Computed values

La$_{6}$BiSe$_{4}$ (#63)
functional: r2SCAN+rVV10
density of states at the Fermi energy: 0.69 per eV per atom

Mg$_{2}$Ir$_{12}$Si$_{7}$ (#174)
functional: r2SCAN
density of states at the Fermi energy: 0.25 per eV per atom

Y4AgTe2Se (P2/m)
functional: r2SCAN+rVV10
density of states at the Fermi energy: 0.58 per eV per atom

Ba$_{2}$Ag$_{3}$Zn$_{4}$Al (#115)
functional: r2SCAN
density of states at the Fermi energy: 0.51 per eV per atom